Ag2 Ba1 S2 [#164], (11-20) slab, thickness t = 8.6 Å by DFT-PBE -> calculated electronic band gap 1.15 eV
As1 Fe2 [#129], (001) slab, thickness t = 11.6 Å by DFT (r2SCAN) (remark: doubtful: it includes the strain energy of another functional's geometry) -> surface formation energy 0.52 J m-2